First-principles data

We ran r²SCAN molecular dynamics on the recoil ejection of H2O from the surface of SiO₂(101) (α-cristobalite) with 4.9 single silanols/nm², post-modified with 1.2 HCl/nm² (kick along the outward normal to the group H2O as a whole, which has 1 O-Si bond to the surface and whose O lies 1.40 Å below the highest atom, 1.63 nm² cell at 0 K, one trajectory after a recoil of 7.274 eV) (remark: may be off, as the trajectory didn't conserve energy well) and found that its restoring force on the H₂O group at t = 6.38 fs is 5.52 eV/Å, its restoring force on the H₂O group at t = 13.99 fs is 3.76 eV/Å, its restoring force on the H₂O group at t = 24.44 fs is 1.81 eV/Å, its restoring force on the H₂O group at t = 39.95 fs is 0.63 eV/Å, its restoring force on the H₂O group at t = 56.24 fs is 0.39 eV/Å and its restoring force on the H₂O group at t = 76.67 fs is 0.14 eV/Å.
We ran r²SCAN molecular dynamics on the recoil ejection of H2O from the surface of amorphous HfO2 with 6.7 OH per nm², then modified (added HF: 6.7 per nm²) (kick along the outward normal to the group H2O as a whole, which has no covalent bonds to the surface and whose H is outermost, 1.19 nm² cell at 0 K, one trajectory after a recoil of 1.017 eV) (remark: may be off, as the trajectory didn't conserve energy well; a learned potential made the glass) and found that its restoring force on the H₂O group at t = 16.3 fs is 0.53 eV/Å, its restoring force on the H₂O group at t = 34.3 fs is 0.42 eV/Å, its restoring force on the H₂O group at t = 56.8 fs is 0.25 eV/Å, its restoring force on the H₂O group at t = 82.3 fs is 0.17 eV/Å and its restoring force on the H₂O group at t = 112.3 fs is 0.08 eV/Å.